Relaxed structures from a DFT study of the recoil ejection of F from the surface of Si(110), with one H on each top Si atom, then modified (H replaced by F: 0.8 per nm²)

They can include metastable forms, forms that only their symmetry keeps from distorting, and reference structures, such as a clean host or a free molecule. Many lattices were held, and may come from another functional. Learned potentials proposed many of the starting structures, and made any amorphous part.

A slab (1 F, 23 H and 60 Si atoms), relaxed in r2SCAN with the first 24 atoms held:
84
Lattice="11.531 0 0 0 10.8715 0 0 0 24.2" pbc="T T F"
H 0 0.874 2
H 3.844 0.874 2
H 7.687 0.874 2
H 1.922 3.203 2
H 5.766 3.203 2
H 9.609 3.203 2
H 0 6.309 2
H 3.844 6.309 2
H 7.687 6.309 2
H 1.922 8.639 2
H 5.766 8.639 2
H 9.609 8.639 2
Si 0 0 3.214
Si 3.844 0 3.214
Si 7.687 0 3.214
Si 1.922 4.077 3.214
Si 5.766 4.077 3.214
Si 9.609 4.077 3.214
Si 0 5.436 3.214
Si 3.844 5.436 3.214
Si 7.687 5.436 3.214
Si 1.922 9.513 3.214
Si 5.766 9.513 3.214
Si 9.609 9.513 3.214
Si 0 1.359 5.128
Si 3.844 1.361 5.125
Si 7.688 1.359 5.127
Si 1.922 2.719 5.128
Si 5.767 2.719 5.128
Si 9.609 2.718 5.128
Si 0 6.795 5.128
Si 3.844 6.794 5.128
Si 7.689 6.795 5.127
Si 1.922 8.152 5.127
Si 5.766 8.152 5.126
Si 9.609 8.154 5.128
Si 0.001 0.001 7.048
Si 7.69 0.001 7.047
Si 1.922 4.078 7.048
Si 5.768 4.078 7.048
Si 9.611 4.077 7.048
Si 0.001 5.437 7.047
Si 3.844 5.436 7.048
Si 7.689 5.437 7.047
Si 1.922 9.512 7.045
Si 5.768 9.513 7.045
Si 9.611 9.513 7.047
Si 3.845 10.867 7.04
Si 0.002 1.358 8.968
Si 3.846 1.362 8.955
Si 7.689 1.359 8.968
Si 1.922 2.72 8.969
Si 5.769 2.72 8.969
Si 9.611 2.718 8.969
Si 0.001 6.795 8.968
Si 3.846 6.792 8.971
Si 7.691 6.795 8.968
Si 1.927 8.153 8.963
Si 5.765 8.153 8.963
Si 9.611 8.156 8.969
Si 1.923 4.083 10.883
Si 5.768 4.084 10.883
Si 9.611 4.088 10.878
Si 0.004 5.428 10.878
Si 3.845 5.424 10.882
Si 7.688 5.428 10.878
Si 1.917 9.516 10.88
Si 5.774 9.517 10.879
Si 9.611 9.522 10.88
Si 3.846 10.849 10.851
Si 0 10.866 10.881
Si 7.692 10.865 10.881
H 0.001 0.866 12.092
H 7.691 0.865 12.092
H 1.919 3.209 12.091
H 5.773 3.209 12.091
H 9.611 3.215 12.089
H 0.001 6.302 12.088
H 3.846 6.3 12.09
H 7.691 6.302 12.088
H 1.925 8.643 12.09
H 5.766 8.643 12.09
H 9.611 8.65 12.091
F 3.847 0.942 12.163
